compound; space group; case; method; theoretical bandgap [eV]
TiSi₂O₆; C222; on the lattice of SnSi2O6; PBEsol; 4.06